Simulation summary

Crystal & Space group & System & Method & Remark & Result \\
\hline
tetragonal BaTiO$_3$ & #99 & As$_\text{O}$ center, Wyckoff 1b site, 2-fold coordinated by Ti, mean neighbour distance 2.05 Å & G0W0@r2SCAN + r2SCAN relaxation energies & the perfect host is probably unstable at 0 K; an unsure finite-size correction; the host's gap is unsure; not converged with the cell's size; not checked against measurements & transition level above valence band (+5/+3) 1.44 eV \\
Hf-doped wurtzite AlN with Hf on 6.25% of cation sites and charge-compensating vacancies on 2.08% of cation sites & - & (0001) film, ε$_{xx}$ = ε$_{yy}$ = 0%, single SQS cell (Al$_{44}$Hf$_3$N$_{48}$) & r2SCAN & the same calculation in r2SCAN+rVV10 missed its lab check & electromechanical coupling kt² 8.5 % \\
unsupported 5-cation-layer (111) slab cleaved from ferroelectric o-Hf$_{0.5}$Zr$_{0.5}$O$_2$ (Pca21) & - & polar c axis, alternating Hf/Zr planes, 1 × (F⁻ added to the positive face, O → F on the negative face) per 45 Å² surface cell & r2SCAN+rVV10 & not checked against measurements & change from the bulk in the spacing between cation layers 1 and 2 (counted from the polarization's positive face) 0.2 %; change from the bulk in the spacing between cation layers 2 and 3 (counted from the polarization's positive face) -0.2 %; change from the bulk in the spacing between cation layers 3 and 4 (counted from the polarization's positive face) 0.1 %; change from the bulk in the spacing between cation layers 4 and 5 (counted from the polarization's positive face) -0.4 % \\
hexagonal TaSi$_2$ & #180 & Ag diffusing by the vacancy mechanism, at a Si lattice site with a paired Si vacancy, rich limits bounded by the pure elements or by spontaneously forming vacancies, no competing compounds included & optB86b-vdW on r2SCAN geometries & the same calculation in r2SCAN missed its lab check; diffusion in real samples may be far faster & activation energy of diffusion with equilibrium vacancies (Ta-rich) 2.08 eV; activation energy of diffusion with equilibrium vacancies (Si-rich) 2.76 eV \\
gas-phase reaction Al(N(CH3)2)Cl2 → AlHCl2 + CH3NCH2 & - & - & ωB97M(2)//PBE0-D3(BJ) & the same calculation in ωB97M-V missed its lab check on main-group barriers; the saddle lies below the separated products & activation enthalpy at 298 K (one step) 168.8 kJ/mol \\
reaction cyclo[CH2CH2CH2CH2CH2CH2]* → cyclo[CH2CH2CH2CH2CH2CH]* + H* on Si-terminated hexagonal MoSi2(10-11) & - & - & RPBE//rev-vdW-DF2 & the reactant is unbound in this method, so this means little & activation barrier from the adsorbed reactant 1.83 eV \\
tetragonal TiAl & #123 & antiphase boundary on (100), rigid-body shift (1/2)[011] & r2SCAN & rough & expansion normal to the fault 0.24 Å \\
β-Si3N4(0001) with 6.0 NH2 and 6.0 NH per nm² & - & reaction N-SiCl3* + H → N-SiCl2* + HCl (ligand's removal by a hydrogen atom; following N-H* + SiCl4 → N-SiCl3* + HCl; the grafted Si is bonded to one NH of the surface), 1.50 nm² cell & transition-state theory on r2SCAN+rVV10 & not checked against measurements; a lower path may exist & log10 of the rate of crossing the barrier in s⁻¹ (from the gas at 1 Torr, per free site, 100 °C) -1.6; log10 of the rate of crossing the barrier in s⁻¹ (from the gas at 1 Torr, per free site, 200 °C) -0.1; log10 of the rate of crossing the barrier in s⁻¹ (from the gas at 1 Torr, per free site, 300 °C) 0.9; log10 of the rate of crossing the barrier in s⁻¹ (from the gas at 1 Torr, per free site, 400 °C) 1.6 \\
amorphous indium gallium zinc oxide with an atomic ratio of In:Ga:Zn = 4:1:1 & - & In atom (bonded to 6 O; 2.71 Å from the defect) at an O vacancy (charge 0; the missing O was bonded to 4 In; nearest metals In at 1.7 Å, In at 1.9 Å, In at 2.4 Å, In at 2.7 Å and In at 3.5 Å) & r2SCAN & such values missed their lab check, which had only other elements; a learned potential made the glass & quadrupole coupling C_Q of ¹¹⁵In 234 MHz; field-gradient asymmetry η 0.73 \\
amorphous indium gallium zinc oxide with an atomic ratio of In:Ga:Zn = 3:1:1 & - & O atom (bonded to 2 In and 1 Ga; 2.75 Å from the defect) at interstitial H (charge -1; as a hydroxyl; nearest metals In at 2.5 Å, Zn at 2.7 Å, In at 2.7 Å, In at 2.8 Å and Zn at 3.1 Å) & r2SCAN & such values missed their lab check; a learned potential made the glass; it may ionize in a larger cell; metals trap two of the electrons, and in HSE06 such forms are almost never as stable as charge +1 & quadrupole coupling C_Q of ¹⁷O 3.10 MHz; field-gradient asymmetry η 0.24 \\
Ge–Si oxidation by HO$_2$⁻(aq) in SiGe modeled as the Ge(SiH$_3$)(OH)$_2$-SiH$_3$ cluster & - & 1 further explicit water, etchant at 1 mol/L, an alternative to the lowest path found, multistep oxidation & DLPNO-CCSD(T)/CBS//B3LYP-D4 plus ωB97M-V/SMD solvation & this method missed its lab check; rough, as a constrained structure stands in for a saddle; with so few waters the separated reactants lie too high, so the etchant seems too reactive; ωB97M-V's barriers for Ge and SiGe are far above those from measured etch rates & Gibbs energy barrier at 25 °C (largest rise from the reactants or any minimum reached first) 32.5 kJ/mol \\
gaseous SiCl2(NH2) & - & name: amidodichlorosilicon & ωB97M-V without VV10//ωB97X-D3(BJ) & - & dipole moment 2.63 D \\
gadolinium-doped wurtzite AlN (8.33% of cation sites) & - & (0001) film, ε$_{xx}$ = ε$_{yy}$ = -1%, single SQS cell (Al$_{44}$Gd$_4$N$_{48}$) & LDA & the same calculation in r2SCAN+rVV10 missed its lab check & electromechanical coupling kt² 7.1 % \\
amorphous InGaZnO4 & - & O atom (of a hydroxyl; neighbours Ga at 2.09 Å (which has 5 O), In at 2.11 Å (5 O), Zn at 2.23 Å (5 O); H at 0.991 Å; 0.99 Å from the defect) at interstitial H (charge +1; as a hydroxyl; nearest metals In at 2.5 Å, Ga at 2.6 Å, Ga at 2.7 Å, Zn at 2.7 Å and In at 3.0 Å) & HSE06 on r2SCAN geometries & such values missed their lab check; a learned potential made the glass & quadrupole coupling C_Q of ¹⁷O -4.77 MHz; field-gradient asymmetry η 0.89 \\
clean Co(0001) & - & reaction [C2H5O]* + Hf(NMe2)4 → NMe2* + [C2H5O]Hf(NMe2)3 (Hf(NMe2)4 = tetrakis(dimethylamido)hafnium) at a full inhibitor layer of ethanol (bound by EtOH → C2H5O* + ½ H2; 5.4 per nm²), in-plane cell area 1.47 nm² & r2SCAN+rVV10 & an unconfirmed saddle & reacting Hf-O distance at the transition state 2.28 Å; reacting Hf-N distance at the transition state 2.24 Å; reacting N-Co distance at the transition state 2.54 Å \\
amorphous In-Ga-Zn oxide (In:Ga:Zn = 1:3:2) & - & O atom (bonded to 2 Ga and 2 Zn; 2.77 Å from the defect) at interstitial H (charge -1; as H on metal; nearest metals Zn at 1.6 Å, Ga at 2.2 Å, Zn at 2.7 Å, Ga at 2.9 Å and In at 3.0 Å) & r2SCAN & not checked against measurements; a learned potential made the glass; usually not the lowest form at this charge; without the cell's charged background, about 0.2 eV higher per unit of positive charge; with the core hole its sign may differ & initial-state O 1s binding-energy shift (relative to its element's mean in the defect-free film) -0.22 eV; initial-state O 1s binding-energy shift (relative to the same atom without the defect) -0.14 eV \\
alpha-Al2O3 & R-3c & vacancy of Al, charge +3, spin 2, about C1 symmetry, nucleus: O with 1 O at 1.49 Å and 2 Al at 2.08 to 2.15 Å, 2.67 Å from the atom with the most spin & HSE06 & a lower, rearranged state exists; the state is in doubt; the ground state is unsure & isotropic ¹⁷O hyperfine coupling a -5.04 MHz; axial ¹⁷O hyperfine coupling b (A∥ = a + 2b) 1.75 MHz; quadrupole coupling eQVzz/h of ¹⁷O -20.7 MHz; field-gradient asymmetry η 0.21; net spin on the atom (in its Voronoi cell) 0.074 electrons; net s spin on the atom (in its PAW sphere) 0.003 electrons \\
wurtzite AlN with Lu on 50% of the cation sites & - & stress-free, one quasi-random Al24Lu24N48 cell, uniform polarization reversal through the layered hexagonal structure & LDA & not checked against measurements & switching barrier 77.5 meV per formula unit; energy of the reversed state relative to the start, with the dopants left in place 3.7 meV per formula unit; spontaneous polarization (half the charge switched along c) 88.3 μC/cm² \\
CHCHC(O)CHCCHC adsorbed on Ru(0001) & - & - & rev-vdW-DF2 & - & net Bader charge on the adsorbate -1.62 e; work function change on adsorption (one adsorbate per 1.02 nm²) -0.49 eV; highest harmonic wavenumber of the adsorbate 3048 cm-1 \\
a 2-atom Sn cluster on bare TiN(111), ending in Ti & - & lowest flat-lying form & PBEsol & the program warned about an electronic state; the slab's magnetism may be an artefact & shortest Sn-Sn distance within the cluster 2.94 Å; shortest distance to a surface Ti atom 2.75 Å; net Bader charge on the cluster -1.15 e; net Hirshfeld spin moment on the cluster 0.0 μB; adhesion energy against the free cluster frozen in this shape (positive if bound) 6.84 eV \\
gas-phase dissociation SiF(OMe)3 → Si(OMe)3 + F & - & - & B2GP-PLYP-D3(BJ)//ωB97X-D3(BJ) & not checked against measurements & bond dissociation energy at 0 K 7.01 eV \\
(101) surface of α-cristobalite SiO$_2$ with 4.9 NH$_2$ groups per nm² & - & band of the scissor of NH2 bonded to Si (3 modes per cell) at the reacting site before the step N-H* + Hf(NEtMe)4 → N-Hf(NEtMe)3* + HNEtMe, 1.6 nm² per periodic cell & PBEsol & not checked against measurements; one of several forms of this termination & infrared intensity (per cell, field normal to the surface) 69 km/mol \\
clean W(110) & - & reaction C2H5O* → C2H5* + O* at a full inhibitor layer of ethanol (bound by EtOH → C2H5O* + ½ H2; 6.7 per nm²), in-plane cell area 1.48 nm² & transition-state theory on rev-vdW-DF2//r2SCAN+rVV10 & r2SCAN+rVV10 missed its lab check on layers' densities and losses; a lower path may exist; the loss may only thin the layer; the products may lie far above their lowest places & log10 of the net rate per site in s⁻¹, ignoring competing reactions (150 °C) 4.4; log10 of the net rate per site in s⁻¹, ignoring competing reactions (250 °C) 6.1; log10 of the net rate per site in s⁻¹, ignoring competing reactions (350 °C) 7.3; log10 of the net rate per site in s⁻¹, ignoring competing reactions (450 °C) 7.7 \\
LiBr⁺ → Br⁺ + Li (gas phase) & - & - & ωB97M-V//ωB97X-D3(BJ) & not checked against measurements & dissociation energy at 0 K 6.94 eV \\
amorphous Ga-Zn mixed oxide with a molar Ga-to-Zn ratio of 5:1 & - & O atom (bonded to 3 Ga; 3.71 Å from the defect) at interstitial H (charge -1; as a hydroxyl; nearest metals Ga at 2.4 Å, Ga at 2.4 Å, Zn at 2.9 Å, Ga at 2.9 Å and Ga at 3.3 Å) & r2SCAN & not checked against measurements; a learned potential made the glass; metals trap two of the electrons, and in HSE06 such forms are almost never as stable as charge +1; without the cell's charged background, about 0.2 eV higher per unit of positive charge; with the core hole its sign may differ & initial-state O 1s binding-energy shift (relative to its element's mean in the defect-free film) 0.19 eV; initial-state O 1s binding-energy shift (relative to the same atom without the defect) -0.26 eV \\
clean Cu(111) & - & reaction SiH3(NiPr2) → SiH2(NiPr2)* + H* (SiH3(NiPr2) = (diisopropylamino)silane) at a full inhibitor layer of butanethiol (bound by BuSH → C4H9S* + ½ H2; 6.1 per nm²), lateral cell area 1.48 nm², under 10 Pa of gas & transition-state theory on rev-vdW-DF2//r2SCAN+rVV10 & not checked against measurements; a surface atom is drawn up, over an unknown barrier; from a constrained structure, not a true saddle; the final products' energy is unknown; with estimated vibrations & log10 of the net rate per site in s⁻¹, ignoring competing reactions (150 °C) -38.0; log10 of the net rate per site in s⁻¹, ignoring competing reactions (250 °C) -31.0; log10 of the net rate per site in s⁻¹, ignoring competing reactions (350 °C) -26.2 \\
Ta on W's site beside O on Se's site in free-standing monolayer 2H-WSe2 & - & - & r2SCAN+rVV10 & not checked against measurements & binding energy (positive if they attract) (between neutral defects) 0.27 eV \\
unsupported 6-cation-layer (001) slab cleaved from ferroelectric o-HfO$_2$ (Pca21) & - & [001] polar axis, 1×2 in-plane cell, 2 × (OH⁻ added to the positive side, H⁺ to the negative side), 1 × Hf→Ca substitution and 1 × O vacancy in each 52 Å² cell, dopants at mid-thickness & LDA on r2SCAN+rVV10 geometries & not checked against measurements & solution energy (taking up rock-salt CaO and giving off monoclinic HfO2) -0.083 eV per Ca \\
amorphous In$_2$O$_3$ (a-In$_2$O$_3$) & - & O atom (bonded to 4 In; 3.53 Å from the defect) at interstitial H (charge -1; as a hydroxyl; nearest metals In at 2.7 Å, In at 2.8 Å, In at 2.9 Å, In at 3.0 Å and In at 3.1 Å) & r2SCAN & not checked against measurements; a learned potential made the glass; it may ionize in a larger cell; metals trap two of the electrons, and in HSE06 such forms are almost never as stable as charge +1; without the cell's charged background, about 0.2 eV higher per unit of positive charge; with the core hole its sign may differ & initial-state O 1s binding-energy shift (relative to its element's mean in the defect-free film) 0.10 eV; initial-state O 1s binding-energy shift (relative to the same atom without the defect) 0.03 eV \\
amorphous In-Zn mixed oxide with a molar In-to-Zn ratio of 2:1 & - & O atom (bonded to 3 In and 1 Zn; 3.80 Å from the defect) at interstitial H (charge -1; as H on metal; nearest metals In at 1.8 Å, In at 2.1 Å, In at 2.7 Å, Zn at 3.1 Å and Zn at 3.4 Å) & r2SCAN & such values missed their lab check; a learned potential made the glass; usually not the lowest form at this charge & quadrupole coupling C_Q of ¹⁷O -3.88 MHz; field-gradient asymmetry η 0.85 \\
ZnO & P63mc & Hg on Zn's site at the I2 stacking fault on (0001), charge 0 & PBEsol on r2SCAN geometries & not checked against measurements & segregation energy (on the site nearest the fault plane, negative if bound) -0.053 eV \\
an O vacancy with added N near the interface of amorphous Al2O3 on amorphous InGaZnO4 & - & 5.1 Å into the amorphous Al2O3 from interface 2 & r2SCAN & one site in one model; includes a wider rearrangement of the stack; not checked against measurements & binding energy (positive if bound) relative to a free N atom (charge +1 before and after) 4.24 eV \\